compound & space group & functional & min. optical phonon freq. at Γ (imag. as negative) [cm⁻¹] \\
\hline
CsMgBr3 & P63/mmc & DFT (PBEsol) & 29.66 \\